Q: What does DFT (PBEsol) give for C1 Ge3 [C2/m, #12]?
A: The ΔH_f is 0.48 eV per atom.

Q: What does DFT (PBEsol) give for CdHgSeTe [P3m1]?
A: The ΔH_f is -0.28 eV per atom.

Task: estimate the AM05 result for a freestanding sheet of Mo1 Se2.
Answer: ΔH_f -0.67 eV per atom

Q: What does MACE-MPA-0 (machine-learned potential) give for Fe5Co4Pd [P4/m]?
A: The ΔH_f is -0.02 eV per atom.

Task: estimate the DFT (r2SCAN) result for GaAlPSb [Pmm2].
Answer: ΔH_f -0.36 eV per atom

Task: estimate the LAK result for Sr2TiSnO6 [Fm-3m] (remark: doubtful: it includes the strain energy of another functional's geometry).
Answer: ΔH_f -3.03 eV per atom

Task: estimate the MACE-MPA-0 (machine-learned potential) result for Au2 Ge1 Hg1 S4 [I-42m, #121].
Answer: ΔH_f -0.08 eV per atom

Task: estimate the DFT (LDA) result for Ca2Sn2Se3Te3 [Cm].
Answer: ΔH_f -0.76 eV per atom